Calculated properties

We ran GGA-PBE on a sheet of Si5C3 (remark: doubtful) and found that its average in-plane Young's modulus Y2D is 124.2 N/m. When a 2D form of lead chloride iodide (PbICl) is calculated with MACE-MPA-0 (machine-learned potential), the average in-plane Young's modulus Y2D is 15.15 N/m. When a 2D form of W3Te5Se is calculated with PET-OMAD-S+D3(BJ) (machine-learned potential), the average in-plane Young's modulus Y2D is 96.21 N/m. We ran LDA on a 2D form of BiSbI6 and found that its average in-plane Young's modulus Y2D is 15.05 N/m. When a 2D form of ordered Si0.25Ge0.75C is calculated with GGA-PBE, the average in-plane Young's modulus Y2D is 145.9 N/m. We ran PET-MAD-S 1.6 (machine-learned potential) on a 2D form of Ga6TeS2Se3 and found that its average in-plane Young's modulus Y2D is 72.92 N/m. We ran CHGNet 0.3.0 (machine-learned potential) on a 2D form of Hf3S3TeSe2 and found that its average in-plane Young's modulus Y2D is 29.20 N/m. We ran LDA on a sheet of BN and found that its average in-plane Young's modulus Y2D is 282.4 N/m. When a 2D form of CdAsO3 is calculated with GGA-PBEsol, the average in-plane Young's modulus Y2D is 60.52 N/m. We ran GGA-PBEsol on a 2D form of InGaSSe and found that its average in-plane Young's modulus Y2D is 63.30 N/m. We ran PET-OMat-S (machine-learned potential) on a sheet of WZrSe4 and found that its average in-plane Young's modulus Y2D is 63.55 N/m. We ran GGA-PBEsol on a 2D form of In6TeSe3S2 and found that its average in-plane Young's modulus Y2D is 50.08 N/m.